Compound  Symmetry  Case  Functional  Remark  Volume [Å³/atom]
MnFePt3Ni3  P-4m2, tetragonal  -  vdW-DF2  -  14.6
MnCoSn4  I422, tetragonal  +0.75% biaxial strain in the (110) plane  MACE-MPA-0 (machine-learned potential)  -  19.7
LaAgSn2O6  P4/mmm  at 8 GPa  PBE  -  13.0
tetragonal Ruddlesden-Popper Sr3Hf2O7  -  at 2.5 GPa  PET-MAD-S 1.6 (machine-learned potential)  -  14.4
DyMn4Cu3O12  Im-3, cubic  -  PBE+U  -  10.2
Fe3CoNi8  P2/m, monoclinic  -  EAM (force field)  -  11.1
ordered Hg0.125Zn0.875Se0.125Te0.875  Pm, monoclinic  -2% uniaxial strain along [001]  r²SCAN  -  28.3
Ga3NSb2  I-4m2  -  MACE-MPA-0 (machine-learned potential)  doubtful: it relaxed to a cell whose proportions differ from the given one's by over 8%  22.2
NaBiRu2O6  R3, rhombohedral  -  MACE-MPA-0 (machine-learned potential)  -  12.1
Sr3HfTiO7  I4mm  +1.5% uniaxial strain along [001]  PBEsol  -  13.8
TaNbCN  P6_3mc, hexagonal  +1.6% biaxial strain in the (0001) plane  vdW-DF-C09  -  11.3
Na2CoSnO4  Pc, monoclinic  -  PBE+U  -  15.2